When FePS3 [C2/m] is calculated with DFT (LDA) (remark: doubtful: the moment doesn't fit the electron count, so bands are partly filled on this k-mesh), the calculated gap between filled and empty levels is 0.000 eV.